DFT results

[ωB97M-V/SMD//B3LYP-D4] first transition state in the aqueous cleavage of the B-F bond of [B(OH)3-F]⁻ by water (helped by HF), 3 further explicit waters, etchant at 1 mol/L, dissociative path; at this point: B-F breaks and H transfer: WBI of the B–F bond to the leaving group = 0.26, IAO atomic charge at the B centre = 0.94 e, IAO charge q(F) of the leaving atom = -0.62 e